First-principles data

PET-OMat-S (machine-learned potential) predicts that Hg on the Al site (site 2 of 2) in ordered In0.125Ga0.25Al0.625N [P-42m] (1 in 10) has a substitution energy of 6.7 eV.